Within SevenNet-0 (machine-learned potential), NiCuAl2 in P3m1 (remark: without LO-TO splitting) is found to have a top optical phonon of 385 cm-1.